With rVV10, we obtain for the (100) surface of orthorhombic Nb1 Sc1 Si2 (space group Pmn2₁) (7.4 Å film) an electron work function of 4.04 eV.